Calculated properties

When Mg2Cd4SeS4Te [#8] is calculated with PBEsol+D3(BJ) (remark: doubtful: it includes the strain energy of another functional's geometry), the energy of mixing from Mg2Cd4Se5Te and Mg2Cd4S5Te in the Cm structure is 0.918 meV/atom.
When Mg2Cd4Se2S3Te [Cm] is calculated with PBEsol+D3(BJ) (remark: doubtful: it includes the strain energy of another functional's geometry), the energy of mixing from Mg2Cd4Se5Te and Mg2Cd4S5Te in the Cm structure is -2.792 meV/atom.